Computed values

We ran r2SCAN on HfTa2WO10 [P4] (at 10 GPa) (remark: doubtful) and found that its reciprocal of the direction-averaged inverse hole effective mass is 0.578 m_0.
We ran SOGGA11 on MgZnAg4Si2S8 [Amm2] (remark: doubtful) and found that its reciprocal of the direction-averaged inverse hole effective mass is 1.174 m_0.
When CaZrSeO6 [P312] is calculated with PBEsol (remark: doubtful), the reciprocal of the direction-averaged inverse hole effective mass is 5.950 m_0.
We ran r2SCAN on Sr2Ca2Sb2Se [I4/mmm, tetragonal] and found that its reciprocal of the direction-averaged inverse hole effective mass is 0.378 m_0.
We ran vdW-DF-C09 on C4H12Cl2PtS2 [P21/c, monoclinic] (pressurized to 1.5 GPa) (remark: doubtful) and found that its reciprocal of the direction-averaged inverse hole effective mass is 9.070 m_0.
When ZnGaSbS [R3m, rhombohedral] is calculated with HLE16, the reciprocal of the direction-averaged inverse hole effective mass is 0.182 m_0.
We ran r2SCAN on Zn5In2S8 [I-4m2] (-1.6% uniaxial strain along [110]) and found that its reciprocal of the direction-averaged inverse hole effective mass is 0.554 m_0.
When Pb3O4 [Pbam, orthorhombic] (+0.5% axial strain in the [100] direction) is calculated with r2SCAN, the reciprocal of the direction-averaged inverse hole effective mass is 0.562 m_0, the strain energy Es is 0.067 meV atom⁻¹ and the σ (uniaxial, tension positive) is 0.247 GPa.
We ran LDA on AlGa3S4Br4 [Cm] (on the lattice of AlGa3S4I4) (remark: doubtful) and found that its reciprocal of the direction-averaged inverse hole effective mass is 1.421 m_0.
When YGaF6 [Fm-3m, cubic] is calculated with PBEsol (remark: doubtful), the reciprocal of the direction-averaged inverse hole effective mass is 3.766 m_0.
We ran optB86b-vdW on Rb3TaS4 [I-43m, cubic] and found that its reciprocal of the direction-averaged inverse hole effective mass is 1.647 m_0.
When Pb2SnCdTe4 [R3m, rhombohedral] (R3m ordered phase, 30% dissimilar pairs) is calculated with r2SCAN, the reciprocal of the direction-averaged inverse hole effective mass is 0.241 m_0 and the energy difference ΔE with respect to the R-3m ordered configuration is 1.785 meV atom⁻¹.
We ran HSE06 on CrFCl2 [Immm, orthorhombic] ((001)-plane biaxial strain: -1%) and found that its reciprocal of the direction-averaged inverse hole effective mass is 1.743 m_0 and its largest single-site spin moment (m_max) is 2.915 μ_B.
When Al2IBr [C2/m, monoclinic] (fixed Ga2IBr cell) is calculated with rev-vdW-DF2 (remark: doubtful: the gap is so narrow that the bands may be inverted), the reciprocal of the direction-averaged inverse hole effective mass is 0.298 m_0.
When Ag3CuS2 [I41/a, tetragonal] ((001)-plane biaxial strain: -1.6%) is calculated with r2SCAN, the reciprocal of the direction-averaged inverse hole effective mass is 0.675 m_0, the 50th-percentile optical transition energy is 4.061 eV, the strain energy Es is 1.057 meV atom⁻¹ and the average in-plane stress (tensile positive) is -0.441 GPa.
When SrAl2P2 [P63/mmc, hexagonal] is calculated with r2SCAN, the reciprocal of the direction-averaged inverse hole effective mass is 0.223 m_0, the Voigt–Reuss–Hill shear modulus is 49.48 GPa, the Young's modulus (Voigt–Reuss–Hill average) is 120.0 GPa, the C11 is 138.8 GPa and the C12 is 36.70 GPa.
When double perovskite Ca3WO6 (uniaxially strained by +2.4% along [100], zero transverse strain) is calculated with r2SCAN (remark: doubtful), the reciprocal of the direction-averaged inverse hole effective mass is 3.893 m_0.
When YScTl2Se4 [P2/m, monoclinic] is calculated with TASK, the reciprocal of the direction-averaged inverse hole effective mass is 0.295 m_0.
When BaMgLa2O5 [Immm, orthorhombic] is calculated with PBEsol (remark: doubtful), the reciprocal of the direction-averaged inverse hole effective mass is 2.057 m_0.
We ran r2SCAN+D3(BJ) on C14H8N2Se3 [Pca21, orthorhombic] (pressurized to 4 GPa) and found that its reciprocal of the direction-averaged inverse hole effective mass is 3.434 m_0.
When Ge3SbO4F3 [R3, rhombohedral] is calculated with r2SCAN+rVV10, the reciprocal of the direction-averaged inverse hole effective mass is 2.024 m_0.
When MgHgS2 [C2/c] is calculated with PBEsol (remark: doubtful), the reciprocal of the direction-averaged inverse hole effective mass is 0.910 m_0.
We ran r2SCAN on CaPb2O5 [C2/c, monoclinic] (remark: doubtful) and found that its reciprocal of the direction-averaged inverse hole effective mass is 2.021 m_0.
When Pb5HgSeTe5 [P3m1] is calculated with LAK, the reciprocal of the direction-averaged inverse hole effective mass is 1.116 m_0.
When Tl2ZnS2 [Ibam, orthorhombic] is calculated with PBEsol, the reciprocal of the direction-averaged inverse hole effective mass is 0.773 m_0.
We ran optB88-vdW on γ-GaSe (+0.5% axial strain in the [11-20] direction) and found that its reciprocal of the direction-averaged inverse hole effective mass is 0.283 m_0. Experimentally, GaSe (phase not stated) has a hole mass of 0.5 m_e (density-of-states, approximate value, p-type, Hall constant).
When In7AlP8 [Amm2, orthorhombic] is calculated with LDA, the reciprocal of the direction-averaged inverse hole effective mass is 0.130 m_0.
We ran HSE06+D3 on C16H24Br4CuN2 [C2, monoclinic] (remark: doubtful) and found that its reciprocal of the direction-averaged inverse hole effective mass is 5.409 m_0.
When MgZn2InGaO6 [Pm, monoclinic] ((001)-plane biaxial strain: +0.5%) is calculated with r2SCAN, the reciprocal of the direction-averaged inverse hole effective mass is 1.009 m_0, the strain energy Es is 0.516 meV atom⁻¹ and the average in-plane stress (tensile positive) is 1.513 GPa.
We ran PBEsol on BiO2 [C2/c, monoclinic] and found that its reciprocal of the direction-averaged inverse hole effective mass is 1.819 m_0.
We ran PBEsol on Ge4SSeTe2 [R3m, rhombohedral] (R3m ordered phase, 30% dissimilar pairs) and found that its reciprocal of the direction-averaged inverse hole effective mass is 0.600 m_0 and its energy per atom referenced to the R3m-ordered phase with 20% unlike pairs is -0.663 meV atom⁻¹.
When wurtzite-stannite MgCu2SiS4 is calculated with LDA, the reciprocal of the direction-averaged inverse hole effective mass is 0.843 m_0.